Calculated properties

compound & symmetry & theory & remark & total magnetic moment per atom [Bohr magnetons per atom] \\
\hline
RbCu2TaS4 & Pma2 & DFT (r2SCAN) & - & 0.0 \\
lutetium copper sulfide LuCuS2 & P21/c, #14 & r2SCAN+rVV10 & - & 0.0 \\
NbOI3 & C2 & rev-vdW-DF2 & - & 0.0 \\
SrCaTi2O6 & Pmc21 & r2SCAN+rVV10 & - & 0.0 \\
Hf2ZrSe6 & P-31m & DFT (r2SCAN) & - & 0.0 \\
Sc5Pt4Si6 & Immm & DFT (r2SCAN) & - & 0.0 \\
2H-MoS2 & P63/mmc & r2SCAN+rVV10 & - & 0.0 \\
rubidium zinc telluride Rb2Zn3Te4 & Ibam, #72 & hybrid DFT (HSE06) & - & 0.0 \\
TaNi2TeSe & Pnma, #62 & r2SCAN+rVV10 & - & 0.0 \\
BaAgP & P63/mmc & DFT (PBEsol) & - & 0.0 \\
magnesium ruthenium silicide MgRu2Si & Fm-3m, #225 & DFT (r2SCAN) & - & 0.0 \\
intermetallic ScPdCu4 & F-43m, #216 & DFT (r2SCAN) & - & 0.0 \\
AgMgInCl6 & P312 & optB86b-vdW & - & 0.0 \\
cesium indium phosphide Cs3InP2 & C2/m, #12 & r2SCAN+rVV10 & - & 0.0 \\
rubidium silver phosphide Rb3Ag3P2 & R-3m, #166 & DFT (r2SCAN) & - & 0.0 \\
CdBrF & Pmmn, #59 & r2SCAN+D4 & - & 0.0 \\
strontium aluminum silicide SrAlSi3 & I4mm, #107 & DFT (PBEsol) & - & 0.0 \\
Nb3B2N & Cmmm & DFT (r2SCAN) & - & 0.0 \\
KBeBr2Cl & C2/m & r2SCAN+rVV10 & - & 0.0 \\
Th2PtGe2 & P63mc & DFT (r2SCAN) & - & 0.0 \\
lithium calcium zinc phosphide LiCa2Zn2P3 & P63/mmc, #194 & hybrid DFT (HSE06) & - & 0.0 \\
Lu5Si3 & P63/mcm & DFT (r2SCAN) & - & 0.0 \\
CaNi2GeP & I4mm, #107 & DFT (r2SCAN) & - & 0.0 \\
BC2N & Pmm2, #25 & r2SCAN+D4 & - & 0.0 \\
hafnium niobium hydride Hf2Nb3H3 & P4/nmm, #129 & DFT (r2SCAN) & - & 0.0 \\
Na2SiP2 & Ibam, #72 & DFT (r2SCAN) & - & 0.0 \\
LiAlP2S6 & R3, #146 & r2SCAN+rVV10 & - & 0.0 \\
intermetallic Ir2Pt2Be5 & I4/mmm, #139 & r2SCAN+rVV10 & - & 0.0 \\
CdSnP2Se6 & P21, #4 & DFT (r2SCAN) & - & 0.0 \\
Pr3Sc2Ga3O12 garnet & - & DFT (r2SCAN) & 4f moments left out & 0.0 \\
lead arsenide Pb3As2 & R-3m, #166 & r2SCAN+rVV10 & - & 0.0 \\
ZnGeTe5 & I-4, #82 & r2SCAN+rVV10 & - & 0.0 \\